DFT results

[r2SCAN+rVV10] S3 Sr2 Zn1 in #62: K0 = 55 GPa
[r2SCAN] As2 Ga2 Rb3 in #71: K0 = 24 GPa
[r2SCAN] Ca1 O6 Sc4 in #12: K0 = 149 GPa
[r2SCAN] Co2MnAl in Fm-3m: K0 = 198 GPa
[r2SCAN] Al4 As4 Se1 Zn1 in #160: K0 = 73 GPa
[r2SCAN] Al1 In1 S4 Zn1 in #156, nonmagnetic calculation: K0 = 47 GPa
[r2SCAN+U] LiMnPO4 in Cc: K0 = 60 GPa
[r2SCAN+U] TlCu(CO3)(OH) in #176: K0 = 29 GPa
[r2SCAN+U] thortveitite-type Mn2P2O7 in C2/m: K0 = 126 GPa
[r2SCAN] Ce2 Ru2 Tl1 in #65: K0 = 97 GPa
[r2SCAN] K1 Sb1 Zn1 in #187: K0 = 29 GPa
[r2SCAN] Sr3Ga2O6 in P-1: K0 = 63 GPa